At the DFT-PBEsol level, Au3Co3Mn2 (#47) shows a longitudinal speed of sound in a polycrystal of 4.525 km/s, a transverse speed of sound in a polycrystal of 2.366 km/s and an elastic Debye temperature of 331.1 K.
According to hybrid DFT (HSE06), CGaTi3 (#221) (remark: doubtful: it includes the strain energy of another functional's geometry) has an energy of formation of -0.72 eV/atom.
At the rigid-ion Morse (force field) level, O4SiTi (#216) shows a lowest optical phonon at the zone centre (negative if imaginary) of 80.54 cm⁻¹.
According to DFT-PBEsol, InN (#136) (-1.5% isotropic strain within the (001) plane) has an energy relative to the unstrained cell of 3.991 meV/atom and a mean in-plane stress, positive in tension of -2.394 GPa.